Calculated properties

N on C's site next to a vacancy of Si in 4H-SiC (P63mc) (4H polytype, charge -1, spin 1, on the hexagonal site of C and the quasi-cubic site of Si, about Cs symmetry, nucleus: C with 4 Si at 1.87 to 1.90 Å, 2.95 Å from the atom with the most spin, mean of 2 alike) was studied in r²SCAN on HSE06 geometries (remark: in a test radical the isotropic part was over 25% off the all-electron value), where its isotropic ¹³C hyperfine coupling constant equals 8.18 MHz and its dipolar part of the ¹³C hyperfine interaction, (A∥ − A_iso)/2 equals 2.81 MHz.